{"formula": "orthorhombic intermetallic La4PtCu3", "sg": "Pmm2, No. 25", "xc": "r2SCAN", "density of states at the Fermi level [per eV per atom]": 0.85}